Simulation summary

## amorphous SiO$_{2}$ with 4.1 OH/nm², reaction O-H* + RuO4 → O-RuO3(OH)* at a full inhibitor layer of butanoic acid (bound by nPrCOOH + OH* → C4H7O2* + H2O; 3.4 per nm²), 1.45 nm² cell, gas at 10 Pa
transition-state theory on r2SCAN+rVV10 results
remark: not checked against measurements; an unconfirmed saddle; one patch of a glass that a learned potential made; the product can fall back, so it assumes a further step that takes 1 s; the slab has a lower form; with estimated vibrations
log10 of the net rate per site in s⁻¹, ignoring competing reactions (150 °C): -28.2
log10 of the net rate per site in s⁻¹, ignoring competing reactions (250 °C): -25.1
log10 of the net rate per site in s⁻¹, ignoring competing reactions (350 °C): -23.0